DFT results

thermal ALD Mo on Mo(110), pulse sequence Mo(CH$_2$CHCHCH$_2$)$_3$ → O$_2$ → CH$_3$OH, doses: 10 Pa for 2 s then 100 Pa for 10 s then 100 Pa for 10 s, with 5 s purges
functional: a mean-field microkinetic model on optB88-vdW//rev-vdW-DF2 (worse than guessing on published processes)
remark: this model missed its lab check; the precursor already loosens a ligand as it lands; the model has no sink for the precursor's carbon, so any that stays limits growth; saturation is unsure, as dense layers rebuild the surface; self-limited growth
net growth per cycle (GPC) of Mo at 200 °C: 1.1 atoms/nm²
net growth per cycle (GPC) of Mo at 300 °C: 0.24 atoms/nm²
net growth per cycle (GPC) of Mo at 400 °C: 0.24 atoms/nm²

thermal ALD MoSi$_2$ (substrate: hexagonal MoSi$_2$(10$\bar{1}$1), termination: Si, pulse order: MoCl$_5$, SiH$_3$Cl), doses: 10 Pa for 2 s then 100 Pa for 10 s, with 5 s purges
functional: a mean-field microkinetic model on r²SCAN+rVV10//rev-vdW-DF2 (worse than guessing on published processes)
remark: this model missed its lab check; some by-products' volatility is assumed; saturation is unsure, as dense layers rebuild the surface; etching; that may be false, as this functional puts deposition too far uphill; the amount may depend on the film's assumed reach
net growth per cycle (GPC) of Mo at 400 °C: -5.0 atoms/nm²
net growth per cycle (GPC) of Si at 400 °C: -10 atoms/nm²

thermal-mode ALD of Mo$_3$Si, step 1 MoF$_5$, step 2 SiH$_4$, step 3 H$_2$, on the Si-terminated Mo$_3$Si(110) growth surface, doses: 10 Pa for 2 s then 100 Pa for 10 s then 100 Pa for 10 s, with 5 s purges
functional: a mean-field microkinetic model on rev-vdW-DF2 (worse than guessing on published processes)
remark: this model missed its lab check; growth from the precursor alone may be false; some by-products' volatility is assumed; saturation is unsure, as dense layers rebuild the surface; by-products leave only because the model's crowding weakens their binding; self-limited growth, off the film's composition; the amount may depend on the film's assumed reach
net growth per cycle (GPC) of Mo at 200 °C: 8.8 atoms/nm²
net growth per cycle (GPC) of Si at 200 °C: 18 atoms/nm²
net growth per cycle (GPC) of Mo at 300 °C: 16 atoms/nm²
net growth per cycle (GPC) of Si at 300 °C: 32 atoms/nm²
net growth per cycle (GPC) of Mo at 400 °C: 20 atoms/nm²
net growth per cycle (GPC) of Si at 400 °C: 41 atoms/nm²